Calculated properties

Formula, System, Functional, Remark, Electronic contribution to the mean static polarizability [Å³]
gaseous Zr(GeH3)(NMe2)3, name: tris(dimethylamido)(germyl)zirconium, ωB97M-V without VV10//ωB97X-D3(BJ), not checked against measurements, 28.3
gaseous YEt2(OH), name: diethyl(hydroxo)yttrium, ωB97M-V without VV10//ωB97X-D3(BJ), not checked against measurements, 14.4
gaseous PdCl2(cod), "name: dichloro(1,5-cyclooctadiene)palladium", ωB97M-V without VV10//ωB97X-D3(BJ), not checked against measurements, 23.1
gaseous GaMe3(py), name: trimethyl(pyridine)gallium, ωB97M-V without VV10//ωB97X-D3(BJ), not checked against measurements, 19.9
gaseous NbPhCl4, name: tetrachloro(phenyl)niobium, ωB97M-V without VV10//ωB97X-D3(BJ), not checked against measurements, 26.6
gaseous SiMe3(hfac), name: (hexafluoroacetylacetonato)trimethylsilane, ωB97M-V without VV10//ωB97X-D3(BJ), not checked against measurements, 20.0
gaseous Co(MeCp)(chd), "name: (1,3-cyclohexadiene)(methylcyclopentadienyl)cobalt", ωB97M-V without VV10//ωB97X-D3(BJ), not checked against measurements, 23.0
gaseous SnCl3(hfac), name: trichloro(hexafluoroacetylacetonato)tin, ωB97M-V without VV10//ωB97X-D3(BJ), not checked against measurements, 22.5